Simulation summary

compound & case & functional & remark & E$_B$(Ru 3d5/2) − E$_B$(substrate Ru 3d5/2) [eV] & Ru 3d5/2 CLS in the initial-state approximation, relative to the substrate peak [eV] & final-state term of ΔE$_B$(Ru 3d5/2) relative to the substrate peak [eV] \\
\hline
pristine RuAl(110) & surface Ru atom (bonded to 2 H, 6 Al and 4 Ru, and to B of the adsorbate; 0.2 Å above the adsorbate-free surface's top heavy atom) beside reacted B2H6 (split into B2H4 (on Ru) and 2 × H (on Ru)), coverage 1.00 per nm² & r2SCAN ΔSCF on r2SCAN+rVV10 geometries & its lab check passed, but had no case like this; other products may be lower & 0.81 & 0.69 & 0.12 \\